First-principles data

At the r2SCAN+rVV10 level, Pr₇SiBr₁₂ [R3̄] shows a density of states at the Fermi level of 0.40 per eV per atom. According to r2SCAN+U, Ba2CuPtO6 [P-3m1] has a wavelength of the reflectance dip of 390 nm and a reflectivity at the dip wavelength of 12 %.